DFT results

Formula & Case & Theory & Remark & Result \\
\hline
N on O's site with added H near the interface of amorphous HfO2 on amorphous InGa3Zn2O8 & 6.4 Å into the amorphous InGa3Zn2O8 from interface 1 & HISS & one site in one model; the passivant doesn't stay bonded at the defect; not checked against measurements & detachment energy of hydrogen as a free atom, with the charge state staying at 0 4.95 eV; binding energy with respect to atomic H (positive = exothermic binding) at E$_F$ = E$_V$ + E$_g$/2 of amorphous InGa$_3$Zn$_2$O$_8$ 4.85 eV; hydrogen binding energy (positive when bound, relative to the free atom) for E$_F$ at the bottom of the conduction band of amorphous InGa$_3$Zn$_2$O$_8$ 3.46 eV \\
aluminum substituting for gallium together with added hydrogen near the amorphous Al$_2$O$_3$/amorphous InGa$_3$Zn$_2$O$_8$ interface & d$_{int}$ = 0.3 Å (in a-InGa$_3$Zn$_2$O$_8$, from interface #1) & HISS & one site in one model; not checked against measurements & binding energy with respect to atomic H (positive = exothermic binding) at E$_F$ = E$_V$ of amorphous InGa$_3$Zn$_2$O$_8$ 6.22 eV; binding energy with respect to atomic H (positive = exothermic binding) at E$_F$ = E$_V$ + E$_g$/2 of amorphous InGa$_3$Zn$_2$O$_8$ 4.31 eV; hydrogen binding energy (positive when bound, relative to the free atom) for E$_F$ at the bottom of the conduction band of amorphous InGa$_3$Zn$_2$O$_8$ 2.41 eV \\
Si dangling bond (backed by two O and one Si) with added H near the interface of SiO2 on Si(001) (model 2) & d$_{int}$ = 0.9 Å (in a-SiO$_2$, from interface #1) & HSE06 & one site in one model; a nearby site is lower; a lower state of another sort isn't counted; a lower structure may be missing; this method missed its lab check & detachment energy of hydrogen as a free atom, with the charge state staying at 0 3.73 eV \\
missing O atom with H added, near the boundary of amorphous HfO$_2$ on amorphous InGaZnO$_4$ & d$_{int}$ = 1.9 Å (in a-HfO$_2$, from interface #1) & r2SCAN & one site in one model; includes a wider rearrangement of the stack; a lower structure may be missing; the passivant doesn't stay bonded at the defect; not checked against measurements & binding energy with respect to atomic H (positive = exothermic binding) at E$_F$ = E$_V$ of amorphous InGaZnO$_4$ 5.59 eV; binding energy with respect to atomic H (positive = exothermic binding) at E$_F$ = E$_V$ + E$_g$/2 of amorphous InGaZnO$_4$ 4.83 eV; hydrogen binding energy (positive when bound, relative to the free atom) for E$_F$ at the bottom of the conduction band of amorphous InGaZnO$_4$ 4.08 eV \\
O on As's site with added H near the interface of Al2O3 on As-terminated In0.5Ga0.5As(001) & distance from interface 1 4.4 Å, within In$_{0.5}$Ga$_{0.5}$As, upper (001) face ending in As and adjoining Al$_2$O$_3$ & HSE06 & one site in one model; its depth differs with its charge; not checked against measurements & binding energy relative to an isolated H atom (positive if bound) with the Fermi level at the valence band maximum of In$_{0.5}$Ga$_{0.5}$As 2.74 eV; binding energy relative to an isolated H atom with the Fermi level at midgap of In$_{0.5}$Ga$_{0.5}$As (positive = bound) 2.48 eV \\
N-for-O substitution with extra H near the interface of a-SiO$_2$ capping a-InGaZnO$_4$ (model 2) & d$_{int}$ = 1.5 Å (in a-InGaZnO$_4$, from interface #1) & HISS & one site in one model; the passivant doesn't stay bonded at the defect; includes a wider rearrangement of the stack; an unsure charge correction; its depth differs with its charge; not checked against measurements & detachment energy of hydrogen as a free atom, with the charge state staying at +2 4.21 eV \\
nitrogen substituting for oxygen together with added hydrogen near the amorphous Al$_2$O$_3$/amorphous InGaZnO$_4$ interface & d$_{int}$ = 2.5 Å (in a-InGaZnO$_4$, from interface #1) & HISS & one site in one model; not checked against measurements & detachment energy of hydrogen as a free atom, with the charge state staying at 0 4.72 eV; hydrogen binding energy (positive when bound, relative to the free atom) for E$_F$ at the bottom of the conduction band of amorphous InGaZnO$_4$ 3.50 eV \\
W on In's site with added H near the interface of amorphous Al2O3 on amorphous In3GaZn2O8 & 2.5 Å into the amorphous In3GaZn2O8 from interface 1 & r2SCAN & one site in one model; includes a wider rearrangement of the stack; its depth differs with its charge; not checked against measurements & binding energy with respect to atomic H (positive = exothermic binding) at E$_F$ = E$_V$ of amorphous In$_3$GaZn$_2$O$_8$ 5.24 eV; binding energy with respect to atomic H (positive = exothermic binding) at E$_F$ = E$_V$ + E$_g$/2 of amorphous In$_3$GaZn$_2$O$_8$ 4.65 eV; hydrogen binding energy (positive when bound, relative to the free atom) for E$_F$ at the bottom of the conduction band of amorphous In$_3$GaZn$_2$O$_8$ 4.06 eV \\
Si₂N dangling-bond center near the Si(001)–Si$_3$N$_4$ interface after H addition & d$_{int}$ = 3.4 Å (in a-Si$_3$N$_4$, from interface #1) & HISS & one site in one model; a lower structure may be missing; not checked against measurements & detachment energy of hydrogen as a free atom, with the charge state staying at 0 4.57 eV; BE relative to gas-phase atomic H (E$_F$ − E$_V$ = 0 in Si, positive = favorable binding) 4.53 eV; H binding energy with respect to the isolated atom, Fermi energy at the centre of the Si band gap (positive if binding is favourable) 3.83 eV; binding energy relative to an isolated H atom with the Fermi level at the Si conduction band minimum (positive = bound) 3.12 eV \\
aluminum substituting for indium together with added hydrogen near the amorphous HfO$_2$/amorphous In$_3$GaZn$_2$O$_8$ interface & d$_{int}$ = 6.9 Å (in a-In$_3$GaZn$_2$O$_8$, from interface #1) & r2SCAN & one site in one model; includes a wider rearrangement of the stack; not checked against measurements & binding energy with respect to atomic H (positive = exothermic binding) at E$_F$ = E$_V$ of amorphous In$_3$GaZn$_2$O$_8$ 4.69 eV; binding energy with respect to atomic H (positive = exothermic binding) at E$_F$ = E$_V$ + E$_g$/2 of amorphous In$_3$GaZn$_2$O$_8$ 4.10 eV; hydrogen binding energy (positive when bound, relative to the free atom) for E$_F$ at the bottom of the conduction band of amorphous In$_3$GaZn$_2$O$_8$ 3.51 eV \\
hafnium substituting for indium together with added hydrogen near the amorphous HfO$_2$/amorphous In$_2$O$_3$ interface & d$_{int}$ = 3.0 Å (in a-In$_2$O$_3$, from interface #1) & HISS & one site in one model; includes a wider rearrangement of the stack; not checked against measurements & detachment energy of hydrogen as a free atom, with the charge state staying at +3 3.60 eV; binding energy with respect to atomic H (positive = exothermic binding) at E$_F$ = E$_V$ of amorphous In$_2$O$_3$ 6.47 eV; binding energy with respect to atomic H (positive = exothermic binding) at E$_F$ = E$_V$ + E$_g$/2 of amorphous In$_2$O$_3$ 4.99 eV \\
near-interfacial O-DB (backed by 2 Hf, H added) in the amorphous HfO$_2$/1L-WSe$_2$ stack & d$_{int}$ = 1.4 Å (in a-HfO$_2$, from interface #2) & HSE06+D3(BJ) & one site in one model; a lower structure may be missing; not checked against measurements & detachment energy of hydrogen as a free atom, with the charge state staying at 0 5.40 eV; binding energy (positive if bound) relative to a free H atom (Fermi level at the VBM of monolayer WSe2) 4.24 eV; binding energy (positive if bound) relative to a free H atom (Fermi level at mid-gap of monolayer WSe2) 3.37 eV; binding energy (positive if bound) relative to a free H atom (Fermi level at the CBM of monolayer WSe2) 2.49 eV \\
aluminum substituting for zinc together with added hydrogen near the amorphous Al$_2$O$_3$/amorphous InGaZn$_4$O$_7$ interface & d$_{int}$ = 0.1 Å (in a-InGaZn$_4$O$_7$, from interface #1) & HSE06 & one site in one model; the passivant doesn't stay bonded at the defect; not checked against measurements & detachment energy of hydrogen as a free atom, with the charge state staying at +1 -0.16 eV \\
oxygen vacancy complexed with hydrogen in the vicinity of the interface of amorphous Al$_2$O$_3$ with bixbyite-type In$_2$O$_3$(001) & 0.0 Å from interface 1, on the bixbyite In$_2$O$_3$ side & HISS & one site in one model; not checked against measurements & detachment energy of hydrogen as a free atom, with the charge state staying at +1 3.70 eV; E$_b$ vs. free H atom (E$_F$ = E$_c$ of bixbyite In$_2$O$_3$, > 0 if bound) 2.69 eV \\
C_Si–H complex near the interface between SiO$_2$ and the polar faces of 4H-SiC & 5.8 Å inside 4H-SiC from interface 1, SiO$_2$/4H-SiC on the (0001) Si face & HISS & one site in one model; not checked against measurements & E$_b$ vs. free H atom (E$_F$ = E$_c$ of 4H-SiC, > 0 if bound) 2.55 eV \\
Ge dangling bond (backed by two Ge and one Si) with added H near the interface of SiO2 on relaxed Si0.25Ge0.75(001) & within Si$_{0.25}$Ge$_{0.75}$, 0.5 Å from interface no. 2 & r2SCAN & one site in one model; a lower structure may be missing; the same calculation in HSE06 missed its lab check & detachment energy of hydrogen as a free atom, with the charge state staying at 0 3.20 eV; binding energy relative to an isolated H atom (positive if bound) with the Fermi level at the valence band maximum of Si$_{0.25}$Ge$_{0.75}$ 3.20 eV; binding energy relative to an isolated H atom with the Fermi level at midgap of Si$_{0.25}$Ge$_{0.75}$ (positive = bound) 3.10 eV; H removal energy referenced to the free atom at E$_F$ = E$_v$ + E$_g$ of Si$_{0.25}$Ge$_{0.75}$ (positive if bound) 2.86 eV \\
Zn vacancy containing extra H near the interface of amorphous HfO$_2$ on amorphous InGaZn$_4$O$_7$ & d$_{int}$ = 2.2 Å (in a-InGaZn$_4$O$_7$, from interface #1) & HISS & one site in one model; the defect moves or rebonds away from this site; includes a wider rearrangement of the stack; the passivant doesn't stay bonded at the defect; not checked against measurements & detachment energy of hydrogen as a free atom, with the charge state staying at +2 4.40 eV; detachment energy of hydrogen as a free atom, with the charge state staying at +1 4.43 eV; binding energy with respect to atomic H (positive = exothermic binding) at E$_F$ = E$_V$ of amorphous InGaZn$_4$O$_7$ 5.89 eV; binding energy with respect to atomic H (positive = exothermic binding) at E$_F$ = E$_V$ + E$_g$/2 of amorphous InGaZn$_4$O$_7$ 4.40 eV \\
Si dangling bond (backed by two Si and one O) with added H near the interface of La-doped HfO2/SiO2 on Si(001) & 0.4 Å inside the Si from interface 4, where its bottom (001) surface meets SiO$_2$ & HISS & one site in one model; a lower structure may be missing; the same calculation in HSE06 missed its lab check & detachment energy of hydrogen as a free atom, with the charge state staying at 0 3.71 eV; BE relative to gas-phase atomic H (E$_F$ − E$_V$ = 0 in Si, positive = favorable binding) 3.34 eV; H binding energy with respect to the isolated atom, Fermi energy at the centre of the Si band gap (positive if binding is favourable) 3.71 eV; binding energy relative to an isolated H atom with the Fermi level at the Si conduction band minimum (positive = bound) 3.71 eV \\